Calculated properties

1. wurtzite aluminum nitride, O_N-Zn_Al, charge +1, spin 1/2, about Cs symmetry, nucleus: Al with 4 N at 1.87 to 1.91 Å, 1.91 Å from the atom with the most spin, mean of 2 alike: r2SCAN on HSE06 geometries (remark: the isotropic part lacks core polarization) ²⁷Al Fermi contact coupling A_iso -18.3 MHz, ²⁷Al anisotropic hyperfine constant b (A∥ = a + 2b) 0.52 MHz